Calculated properties

- Nb7B6S (P-1), near pair: mBEEF (remark: doubtful: it includes the strain energy of another functional's geometry) E(pair) − E(isolated defects) 0.220 eV
- Ga7HgP4As4 (P1), near pair: PET-OMat-S (machine-learned potential) E(pair) − E(isolated defects) -0.095 eV
- Sr3Hf3HO8 (I4/mcm), middle pair: DFT (LDA) (remark: doubtful: it includes the strain energy of another functional's geometry) E(pair) − E(isolated defects) -0.536 eV
- Nb6CS7 (P1), close pair: DFT-PBEsol (remark: doubtful: the reference from which the result counts may be unsound) E(pair) − E(isolated defects) -1.647 eV
- Zr-Ru compound ZrRu17 (P-6m2), two widely spaced dopants: DFT-HSE06 (remark: doubtful: it includes the strain energy of another functional's geometry) E(pair) − E(isolated defects) 0.106 eV
- Ga8PGeAs5Sb (P1), middle pair: r2SCAN+SOC (remark: doubtful: it includes the strain energy of another functional's geometry) E(pair) − E(isolated defects) 0.066 eV
- Hf-Zn-Ga-Al compound Hf4Zn5GaAl6 (Cm), near pair: DFT-HSE06 (remark: doubtful: it includes the strain energy of another functional's geometry) E(pair) − E(isolated defects) 0.048 eV
- Be2Cu4Sn2PS7 (Imm2), near pair: DFT-HSE06 (remark: doubtful: it includes the strain energy of another functional's geometry) E(pair) − E(isolated defects) 0.169 eV
- platinum bismuth silicide Pt14BiSi20 (P1), near pair: DFT-PBEsol (remark: doubtful: the cells may differ in a second way, such as a distortion that only some of them made, so their differences needn't come from the stated change) E(pair) − E(isolated defects) -0.072 eV
- Ti-Fe-Au compound Ti9Fe2Au16 (C2/m), two widely spaced dopants: OFR2 (remark: doubtful: it includes the strain energy of another functional's geometry) E(pair) − E(isolated defects) 0.268 eV
- Zr3PTe14 (P1), two widely spaced dopants: HSE06+D3(BJ) (remark: doubtful: it includes the strain energy of another functional's geometry) E(pair) − E(isolated defects) -0.026 eV
- Rh3Al2Pt22 (P1), far pair: DFT-PBEsol (remark: doubtful: the reference from which the result counts may be unsound) E(pair) − E(isolated defects) 0.273 eV